First-principles data

amorphous In-Ga-Zn oxide (In:Ga:Zn = 5:1:6), In atom (neighbours O at 2.10, 2.12, 2.20, 2.35, 2.37 and 2.39 Å; nearest metal Zn at 3.06 Å; 5.04 Å from the defect) at interstitial H (charge 0; as H on metal; nearest metals Zn at 1.7 Å, Zn at 1.8 Å, Ga at 2.9 Å, In at 3.0 Å and Zn at 3.1 Å) | HSE06 on r2SCAN geometries (remark: a learned potential made the glass; the structure isn't a minimum in HSE06; this form is never the stable one in HSE06) | spin-up minus spin-down s-electron count in the atomic PAW sphere -0.002 electrons | p contribution to the atom's net spin in its projector augmented-wave (PAW) sphere -0.001 electrons | d component of the site-projected spin magnetisation (PAW sphere) 0.001 electrons
Br-covered W(110) (3.5 Br atoms per nm² on the terrace), etch step *WBr + *Br → WBr2(g) (the W is an adatom, and takes Br from the terrace), 1.13 nm² surface cell | r2SCAN+rVV10 (remark: the open-shell product is less sure) | ZPE(separated products) − ZPE(reactants) -0.03 eV
an isolated pair of neutral He and Y atoms, lowest electronic state found | scalar-relativistic r2SCAN | highest occupied one-electron energy level at an internuclear separation of 3.5 Å -3.18 eV
aluminum at the coincidence-lattice interface of copper (111) with the titanium-terminated (111) face of TiN, 0.66 nm² of interface per solute atom, surface cell ratio 4:3, relative rotation 30°, residual TiN strain -2.4% / -2.4% | r²SCAN (remark: not checked against measurements; an idealized interface, with no sites tried inside the TiN; the conductor would break within itself first) | E_seg^FS, solute from a bulk substitutional site in Cu to the Cu fracture surface (negative = binding) -0.17 eV
S on the Al site at the coincidence interface between IrAl(110) and Ta-terminated TaN(0001) in the WC structure, 1.14 nm² of interface per solute atom, surface cell ratio 9:16, relative rotation 5.9°, residual TaN strain -0.4% / -4.2% | r²SCAN (remark: not checked against measurements; an idealized interface, with no sites tried inside the TaN) | solute segregation energy to the energetically preferred site from a substitutional site in bulk IrAl (negative if bound) -2.43 eV
amorphous Ga2O3, Ga atom (neighbours O at 1.85, 1.85, 1.92, 1.93 and 2.14 Å; nearest metal Ga at 2.93 Å; 4.98 Å from the defect) at an O vacancy holding one H (charge 0; as H on metal; the missing O was bonded to 3 Ga; nearest metals Ga at 1.7 Å, Ga at 1.8 Å, Ga at 1.9 Å, Ga at 3.3 Å and Ga at 3.3 Å) | HSE06 on r2SCAN geometries (remark: not checked against measurements; a learned potential made the glass; this method's Ga and In couplings were 30 to 70% too small in two measured radicals; the isotropic part lacks core polarization; this form is never the stable one in HSE06) | a_iso for ⁶⁹Ga 56.4 MHz | principal hyperfine parameter A_ii(⁶⁹Ga), smallest by absolute value 54.6 MHz | intermediate-magnitude principal value of the ⁶⁹Ga hyperfine tensor 54.8 MHz | principal ⁶⁹Ga hyperfine coupling constant of largest magnitude 59.8 MHz
splitting of adsorbed RuF into ruthenium and fluorine adatoms on the (0001) face of ruthenium already covered with 11.8 oxygen atoms per square nanometer, surface cell area 1.02 nm² | RPBE//rev-vdW-DF2 (remark: the top lies below the separated reactants or products) | activation barrier relative to the adsorbed reactant 1.15 eV | transition-state destabilization relative to the clean surface, both energies referenced to the gas (positive = less stable) 0.84 eV
N on O's site in amorphous In-Ga-Zn oxide (In:Ga:Zn = 4:2:3), at an O site originally bonded to Ga at 1.80 Å, Zn at 1.89 Å, In at 2.14 Å | HSE06 (remark: a learned potential made the glass; not checked against measurements, and a related check on crystals missed; one site in one model) | (+/−) charge transition level above the VBM 1.34 eV
Ge0.875Sn0.125 (001) 2x1, clean, fully strained to Ge, in-plane strain −1.9%, reaction SiH2Cl2(g) → SiHCl2* + H* (dissociative adsorption) at the two atoms of one dimer (bare Ge and bare Ge), 2.56 nm² surface cell | r2SCAN+rVV10 (remark: one random arrangement of the alloy) | TS distance between the Si and Ge atoms that become bonded 2.66 Å | TS distance between the H and Ge atoms that become bonded 1.72 Å | TS bond length of the Si–H bond that is cleaved 1.69 Å | lower bound on the magnitude of the imaginary frequency at the transition state 101 cm^-1
clean copper (111) surface, reaction PhPO3H2 → C6H6O3P* + H* (by C-H scission; PhPO3H2 = phenylphosphonic acid), 0.88 nm² supercell | r2SCAN+rVV10 | d_TS(C–H) of the bond cleaved in the reaction 1.76 Å | lower bound on ν_imag of the transition state 1117 cm^-1
pristine NiAl (110) facet, O atom (bonded to C and Si) of intact adsorbed Si(OEt)4, coverage = 1.08/nm2 | r2SCAN on r2SCAN+rVV10 geometries (remark: partly dissociated, with a bond stretched by over 18%) | ground-state partial charge on O from Bader analysis -1.38 e
gaseous Ru(NH2)2, name: diamidoruthenium | ωB97M-V//ωB97X-D3(BJ) (remark: a structure keeps a stray imaginary mode) | Ru 5s contribution to the orbital occupied by the extra electron at the optimized anion geometry 53 % | Ru 4d contribution to the orbital occupied by the extra electron at the optimized anion geometry 43 % | root-mean-square (RMS) radius of the orbital occupied by the extra electron in the geometry-optimized anion 1.9 Å